First-principles data

Crystal & Space group & System & Functional & Remark & Result \\
\hline
the aqueous cleavage of the Si-Si bond of SiF3-SiH2SiH3 (a cluster model of silicon) by F⁻ & - & 3 further explicit waters, etchant at 1 mol/L, associative path & ωB97M-V/SMD//B3LYP-D4 & this method missed its lab check & Gibbs energy of the product complex relative to the separated reactants (25 °C) -131.5 kJ/mol \\
MoSi$_2$ & I4/mmm & vacancy on the Si sublattice & r2SCAN & this method missed its lab check on diffusion in compounds & migration barrier (in the basal plane) 0.57 eV; migration barrier (along c) 1.28 eV \\
amorphous In-Ga oxide (In:Ga = 1:5) & - & O atom (bonded to 3 Ga; 3.61 Å from the defect) at an O vacancy with two H 3.9 and 4.1 Å away (charge 0; as two H on metals; the missing O was bonded to 3 Ga; the metals nearest to the vacant site are Ga at 2.1 Å, Ga at 2.1 Å, Ga at 2.8 Å, Ga at 2.9 Å and Ga at 2.9 Å) & r2SCAN & such values missed their lab check; a learned potential made the glass; includes a lasting rearrangement of the glass & quadrupole coupling C_Q of ¹⁷O 6.18 MHz; field-gradient asymmetry η 0.48 \\
aqueous reaction of H$_2$O$_2$ with GeH$_2$(GeH$_3$)-GeH$_3$ (a model cluster for germanium) that oxidizes the Ge–Ge bond & - & no supplementary explicit waters, 1 mol·L⁻¹ etchant, one-step oxidation pathway & ωB97M-V/SMD//B3LYP-D4 & this method missed its lab check; a closed shell was kept, though an open one is lower; probably too high, as this functional overestimates saddles with a long O-O bond & electronic energy of the transition state relative to the separated reactants (2 Ge-O bonds form, Ge-Ge breaks, O-O breaks and H transfer) 153.7 kJ/mol \\
bixbyite In2O3 & Ia-3 & C on O's site next to Sn on In's site, charge 0, C1 symmetry, local vibrational mode: the only one & r2SCAN & its lab check passed, but had no case like this & harmonic wavenumber 741 cm-1; harmonic wavenumber (¹³C in place of ¹²C at the defect's C) 715 cm-1 \\
MgZnO2 (Pmc21) with Mo on 6.25% of the Zn sites (1.3×10²¹ cm⁻³) & - & ordered alloy, periodic array of neutral dopants, at the undoped r2SCAN lattice, site symmetry 1, no spin-orbit coupling & HSE06 on r²SCAN geometries & not checked against measurements; another form is close in energy, and other methods may prefer it & theoretical mean energy of the second-lowest majority-spin impurity band in the gap (above the valence band edge) 3.27 eV; theoretical bottom of the second-lowest majority-spin impurity band in the gap (above the valence band edge) 3.10 eV; theoretical top of the second-lowest majority-spin impurity band in the gap (above the valence band edge) 3.40 eV; filling of the second-lowest majority-spin impurity band in the gap 100 %; share on Mo of the second-lowest majority-spin impurity band in the gap 66 %; share on Mo's neighbors of the second-lowest majority-spin impurity band in the gap 20 % \\
the reaction CHCHCCHCCH* → CHCCHCCH* + CH* on Ir(100) & - & - & harmonic transition-state theory on RPBE//rev-vdW-DF2 & - & log10 of the forward rate constant in s⁻¹ (200 °C) 1.9; log10 of the forward rate constant in s⁻¹ (300 °C) 3.9; log10 of the forward rate constant in s⁻¹ (400 °C) 5.3; log10 of the backward rate constant in s⁻¹ (300 °C, per site at unit coverages) 1.7 \\
Au & Fm-3m & Y on Au's site at the coherent twin boundary on (111), relative to its site in the bulk & RPBE on rescaled r²SCAN geometries (VASP) & not checked against measurements & site energy (0.0 Å from the fault's middle, in hexagonal stacking) -0.010 eV; site energy (2.4 Å from the fault's middle, in cubic stacking) -0.022 eV \\
one Cr atom on free-standing pristine graphene, at 2% biaxial tension & - & where it lands & r²SCAN+rVV10 & the spin state depends on the k-mesh & Hirshfeld moment of Cr 5.33 μB; net spin moment 5.99 μB \\
AlSb & F$\bar{4}$3m & Sb PKA, single 13.1 eV recoil event, 4 Al nearest neighbours, 144-atom supercell at 0 K, initial velocity ~3° from [111] and 68° from the vector to one of those neighbours, aimed to miss the Al atom 4.6 Å ahead by 2.3 Å & r²SCAN molecular dynamics & - & potential energy over the perfect crystal's (at 79.61 fs) 8.57 eV; potential energy over the perfect crystal's (at 113.7 fs) 9.37 eV; potential energy over the perfect crystal's (at 172.14 fs) 11.18 eV; potential energy over the perfect crystal's (at 254.92 fs) 10.93 eV; potential energy over the perfect crystal's (at 386.4 fs) 9.12 eV; potential energy over the perfect crystal's (at 576.32 fs) 9.56 eV \\
m-ZrO$_2$ & - & vanadium in an interstitial position, at the global minimum of its migration energy profile & DD-r²SCAN & a rival form or path lies close; not checked against measurements & relaxation volume (charge +2, Fermi level at the valence band top) 6.4 Å³; relaxation volume (charge +2, Fermi level at the conduction band bottom) 7.0 Å³ \\
intermediate complex in the ligand exchange MoI$_4$ + Zn(C$_2$H$_5$)$_2$ → Mo(C$_2$H$_5$)I$_3$ + Zn(C$_2$H$_5$)I in the gas phase & - & triplet, with both the old and the new bonds, off the path & ωB97X-D3(BJ) & - & net spin population on the first reactant's atoms 1.92 \\